First-principles data

- Ga₄Rh₂Ru (I4/mmm): r2SCAN meta-GGA zz component of the Ga electric-field-gradient tensor in its principal axis system 9.24 ×10²¹ V/m², EFG asymmetry parameter η at the Ga site 0.41, magnitude of the Ga quadrupole coupling constant 38.2 MHz, highest-frequency Ga NQR line 19.6 MHz
- C2H2O4Pb (P212121): r²SCAN+rVV10 energy above the convex hull 133 meV atom⁻¹, energy of cohesion 4.92 eV/atom, density ρ 4.81 g/cm^3, DFT+SOC formation energy -1.034 eV/atom
- In₃Co₂Y₃ (Amm2): r2SCAN meta-GGA Y-4d N(EF) per eV per Y atom 0.58, Co-3d N(EF) per eV per Co atom 0.56, In-5s N(EF) per eV per In atom 0.030, In-5p N(EF) per eV per In atom 0.47
- La₈PTe₄S₃ (R3̄m): r²SCAN+rVV10 La-5d N(EF) per eV per La atom 0.51, La-4f N(EF) per eV per La atom 0.098, P-3p N(EF) per eV per P atom 0.044, Te-5s N(EF) per eV per Te atom 0.002, Te-5p N(EF) per eV per Te atom 0.051, S-3p N(EF) per eV per S atom 0.030
- Ca₃B₂S₆ (C2/c): r2SCAN meta-GGA elastic constant C44 17.4 GPa, elastic constant C55 38.0 GPa, elastic constant C66 23.1 GPa, elastic constant C15 3.7 GPa, elastic constant C25 -13.4 GPa, elastic constant C35 -0.2 GPa
- Os₂Yb₃O₁₀ (C2/m): HSE06 hybrid DFT calculated Eg^dir 1.01 eV
- BaSr4Ca2 (C2/m): r2SCAN meta-GGA elastic constant C46 -2.4 GPa
- Sn₃CuLa₂ (Cm): r2SCAN meta-GGA La-5d N(EF) per eV per La atom 0.94, La-4f N(EF) per eV per La atom 0.089, Cu-3d N(EF) per eV per Cu atom 0.090, Sn-5s N(EF) per eV per Sn atom 0.038, Sn-5p N(EF) per eV per Sn atom 0.36